Calculated properties

compound; functional; remark; result
glassy HfZrAlOx (Hf:Zr:Al = 67:25:8); r2SCAN+rVV10; "a learned potential made the glass; this method failed its lab check; its conductivities tend to be low"; κAF(600 K) 1.05 W m⁻¹ K⁻¹
glassy Si-O-N (N/(N+O) = 0.26); r2SCAN+rVV10; "a learned potential made the glass; the cells have voids; this method failed its lab check; its conductivities tend to be low"; κAF(600 K) 1.18 W m⁻¹ K⁻¹
glassy In–Ge–Te (12 at.% In, 11 at.% Ge and 77 at.% Te); r2SCAN+rVV10; "a learned potential made the glass; this method failed its lab check; its conductivities tend to be low"; "κAF(100 K) 0.128 W m⁻¹ K⁻¹; κAF(150 K) 0.132 W m⁻¹ K⁻¹; κAF(200 K) 0.134 W m⁻¹ K⁻¹; κAF(250 K) 0.134 W m⁻¹ K⁻¹; κAF(400 K) 0.135 W m⁻¹ K⁻¹; κAF(500 K) 0.136 W m⁻¹ K⁻¹"
glassy Ag–Ge–As–Se (22 at.% Ag, 19 at.% Ge, 29 at.% As and 30 at.% Se); r2SCAN+rVV10; "a learned potential made the glass; this method failed its lab check; its conductivities tend to be low"; "κAF(100 K) 0.186 W m⁻¹ K⁻¹; κAF(150 K) 0.199 W m⁻¹ K⁻¹; κAF(200 K) 0.204 W m⁻¹ K⁻¹; κAF(250 K) 0.207 W m⁻¹ K⁻¹; κAF(400 K) 0.209 W m⁻¹ K⁻¹; κAF(500 K) 0.210 W m⁻¹ K⁻¹"
glassy AlMgZrOx (Al:Mg:Zr = 66:22:12); r2SCAN+rVV10; "a learned potential made the glass; this method failed its lab check; its conductivities tend to be low"; κAF(600 K) 1.60 W m⁻¹ K⁻¹
glassy aluminum yttrium oxide (Al0.53Y0.47O1.5); r2SCAN+rVV10; "a learned potential made the glass; this method failed its lab check; its conductivities tend to be low"; κAF(600 K) 1.14 W m⁻¹ K⁻¹
glassy Li2O-GeO2 (30 mol% Li2O, balance GeO2); r2SCAN+rVV10; "a learned potential made the glass; this method failed its lab check; its conductivities tend to be low"; κAF(600 K) 0.925 W m⁻¹ K⁻¹
glassy In-Zn-O (cation ratio In:Zn = 72:28); r2SCAN+rVV10; "a learned potential made the glass; this method failed its lab check; its conductivities tend to be low"; "κAF(100 K) 0.464 W m⁻¹ K⁻¹; κAF(150 K) 0.601 W m⁻¹ K⁻¹; κAF(200 K) 0.695 W m⁻¹ K⁻¹; κAF(250 K) 0.758 W m⁻¹ K⁻¹; κAF(400 K) 0.851 W m⁻¹ K⁻¹; κAF(500 K) 0.878 W m⁻¹ K⁻¹"
glassy SiBaGeOx (Si:Ba:Ge = 73:17:10); r2SCAN+rVV10; "a learned potential made the glass; this method failed its lab check; its conductivities tend to be low"; "κAF(100 K) 0.370 W m⁻¹ K⁻¹; κAF(150 K) 0.494 W m⁻¹ K⁻¹; κAF(200 K) 0.580 W m⁻¹ K⁻¹; κAF(250 K) 0.641 W m⁻¹ K⁻¹; κAF(400 K) 0.753 W m⁻¹ K⁻¹; κAF(500 K) 0.794 W m⁻¹ K⁻¹"
glassy SiCN (atomic ratio Si:C:N = 64:26:10, ρ = 2.417 g/cm³); r2SCAN+rVV10; "a learned potential made the glass; this method failed its lab check; its conductivities tend to be low"; "κAF(100 K) 0.387 W m⁻¹ K⁻¹; κAF(150 K) 0.565 W m⁻¹ K⁻¹; κAF(200 K) 0.679 W m⁻¹ K⁻¹; κAF(250 K) 0.751 W m⁻¹ K⁻¹; κAF(400 K) 0.856 W m⁻¹ K⁻¹; κAF(500 K) 0.886 W m⁻¹ K⁻¹"
glassy aluminum silicon oxide (Si/(Al+Si) = 0.2); r2SCAN+rVV10; "a learned potential made the glass; this method failed its lab check; its conductivities tend to be low"; "κAF(100 K) 0.525 W m⁻¹ K⁻¹; κAF(150 K) 0.822 W m⁻¹ K⁻¹; κAF(200 K) 1.05 W m⁻¹ K⁻¹; κAF(250 K) 1.22 W m⁻¹ K⁻¹; κAF(400 K) 1.51 W m⁻¹ K⁻¹; κAF(500 K) 1.60 W m⁻¹ K⁻¹"
glassy Ga–Ge–Se–S (23 at.% Ga, 10 at.% Ge, 54 at.% Se and 13 at.% S); r2SCAN+rVV10; "a learned potential made the glass; this method failed its lab check; its conductivities tend to be low"; "κAF(100 K) 0.158 W m⁻¹ K⁻¹; κAF(150 K) 0.170 W m⁻¹ K⁻¹; κAF(200 K) 0.175 W m⁻¹ K⁻¹; κAF(250 K) 0.178 W m⁻¹ K⁻¹; κAF(400 K) 0.182 W m⁻¹ K⁻¹; κAF(500 K) 0.182 W m⁻¹ K⁻¹"
glassy Si-Al-O-N (cation ratio Si:Al = 69:31, N/(N+O) = 0.5); r2SCAN+rVV10; "a learned potential made the glass; this method failed its lab check; its conductivities tend to be low"; "κAF(100 K) 0.491 W m⁻¹ K⁻¹; κAF(150 K) 0.777 W m⁻¹ K⁻¹; κAF(200 K) 0.995 W m⁻¹ K⁻¹; κAF(250 K) 1.16 W m⁻¹ K⁻¹; κAF(400 K) 1.44 W m⁻¹ K⁻¹; κAF(500 K) 1.54 W m⁻¹ K⁻¹"
amorphous As30Sb24Te26Se20; r2SCAN+rVV10; "a learned potential made the glass; this method failed its lab check; its conductivities tend to be low"; κAF(600 K) 0.154 W m⁻¹ K⁻¹
amorphous C43Si31H26 at 2.373 g/cm³; r2SCAN+rVV10; "a learned potential made the glass; this method failed its lab check; its conductivities tend to be low"; "κAF(100 K) 0.411 W m⁻¹ K⁻¹; κAF(150 K) 0.647 W m⁻¹ K⁻¹; κAF(200 K) 0.819 W m⁻¹ K⁻¹; κAF(250 K) 0.942 W m⁻¹ K⁻¹; κAF(400 K) 1.15 W m⁻¹ K⁻¹; κAF(500 K) 1.21 W m⁻¹ K⁻¹"
amorphous B29N25H23Si23 at 1.845 g/cm³; r2SCAN+rVV10; "a learned potential made the glass; this method failed its lab check; its conductivities tend to be low"; "κAF(100 K) 0.329 W m⁻¹ K⁻¹; κAF(150 K) 0.466 W m⁻¹ K⁻¹; κAF(200 K) 0.569 W m⁻¹ K⁻¹; κAF(250 K) 0.647 W m⁻¹ K⁻¹; κAF(400 K) 0.795 W m⁻¹ K⁻¹; κAF(500 K) 0.851 W m⁻¹ K⁻¹"
glassy HfMgZrOx (Hf:Mg:Zr = 50:28:22); r2SCAN+rVV10; "a learned potential made the glass; this method failed its lab check; its conductivities tend to be low"; κAF(600 K) 1.04 W m⁻¹ K⁻¹
glassy Al-O-N (N/(N+O) = 0.43); r2SCAN+rVV10; "a learned potential made the glass; this method failed its lab check; its conductivities tend to be low"; κAF(600 K) 1.98 W m⁻¹ K⁻¹
glassy Ge–Te–S (16 at.% Ge, 50 at.% Te and 34 at.% S); r2SCAN+rVV10; "a learned potential made the glass; the alloy has partly unmixed; this method failed its lab check; its conductivities tend to be low"; "κAF(100 K) 0.118 W m⁻¹ K⁻¹; κAF(150 K) 0.126 W m⁻¹ K⁻¹; κAF(200 K) 0.129 W m⁻¹ K⁻¹; κAF(250 K) 0.131 W m⁻¹ K⁻¹; κAF(400 K) 0.133 W m⁻¹ K⁻¹; κAF(500 K) 0.134 W m⁻¹ K⁻¹"
glassy BiAlTaOx (Bi:Al:Ta = 61:32:7); r2SCAN+rVV10; "a learned potential made the glass; this method failed its lab check; its conductivities tend to be low"; κAF(600 K) 0.636 W m⁻¹ K⁻¹
glassy Si–Te (19 at.% Si and 81 at.% Te); r2SCAN+rVV10; "a learned potential made the glass; this method failed its lab check; its conductivities tend to be low"; "κAF(100 K) 0.108 W m⁻¹ K⁻¹; κAF(150 K) 0.111 W m⁻¹ K⁻¹; κAF(200 K) 0.113 W m⁻¹ K⁻¹; κAF(250 K) 0.113 W m⁻¹ K⁻¹; κAF(400 K) 0.114 W m⁻¹ K⁻¹; κAF(500 K) 0.115 W m⁻¹ K⁻¹"
amorphous La54Y24Al22 oxynitride with 39% N; r2SCAN+rVV10; "a learned potential made the glass; this method failed its lab check; its conductivities tend to be low"; κAF(600 K) 0.811 W m⁻¹ K⁻¹
glassy GaO (atomic ratio Ga:O = 40:60); r2SCAN+rVV10; "a learned potential made the glass; this method failed its lab check; its conductivities tend to be low"; κAF(600 K) 1.06 W m⁻¹ K⁻¹
glassy Ge–As–Te (50 at.% Ge, 12 at.% As and 38 at.% Te); r2SCAN+rVV10; "a learned potential made the glass; this method failed its lab check; its conductivities tend to be low"; "κAF(100 K) 0.163 W m⁻¹ K⁻¹; κAF(150 K) 0.172 W m⁻¹ K⁻¹; κAF(200 K) 0.176 W m⁻¹ K⁻¹; κAF(250 K) 0.178 W m⁻¹ K⁻¹; κAF(400 K) 0.180 W m⁻¹ K⁻¹; κAF(500 K) 0.181 W m⁻¹ K⁻¹"